Calculated properties

| Formula | System | Theory | Remark | Log10 of the gas pressure in bar (25 °C) | Log10 of the gas pressure in bar (100 °C) | Log10 of the gas pressure in bar (400 °C) |
|---|---|---|---|---|---|---|
| one additional F atom incorporated in an amorphous Ta$_{36}$Si$_{14}$N$_{50}$ matrix | ensemble average over cells, strongest binding site half occupied when equilibrated with ideal F$_2$ gas | RPBE on rescaled r2SCAN geometries | not checked against measurements; a cell of the glass isn't fully settled; a most stable site has a host atom moved to another place, and a lower one may have been missed; a learned potential made the glass | -107.5 | -84.2 | -42.9 |
| one additional H atom incorporated in an amorphous W$_{64}$B$_{20}$N$_{16}$ matrix | ensemble average over cells, strongest binding site half occupied when equilibrated with ideal H$_2$ gas | RPBE on rescaled r2SCAN geometries | not checked against measurements; a learned potential made the glass | 11.0 | 10.1 | 8.8 |